Computed values

Hg₂CdF₆ (mercury cadmium fluoride) in I4/mmm
functional: r²SCAN+rVV10
volume: 13.6 Å³ per atom

NiPdO₄ (nickel palladium oxide) in P2/m
functional: r²SCAN+rVV10
volume: 9.4 Å³ per atom